DFT (r2SCAN) predicts that ordered Cs0.5K0.5BeBr3 in Cm has a frequency of the lowest Γ-point optical mode (negative values denote imaginary frequencies) of 11.31 cm⁻¹, an ε∞ (isotropic average) of 2.756 and a long-wavelength refractive index n∞ averaged over polarisation directions of 1.660.